First-principles data

Within PBE0, ZrSnO4 (space group Cmmm, No. 65) is found to have an energy of formation of -2.62 eV per atom.
Within r2SCAN+U, Fe5(PO4)4 (space group P-1, No. 2) is found to have an energy of formation of -2.16 eV per atom.
Within r²SCAN, BaMg5Sn2 (space group Immm, No. 71) is found to have an energy of formation of -0.34 eV per atom.
Within r²SCAN, GaAlAsP (space group R3m, No. 160) is found to have an energy of formation of -0.57 eV per atom.